DFT results

Within DFT-r2SCAN, SrBiO2Cl in Cmmm, no. 65 is found to have a density of 5.90 g/cm³, an energy above competing phases of 31 meV/atom and a cohesive energy of 4.41 eV/atom.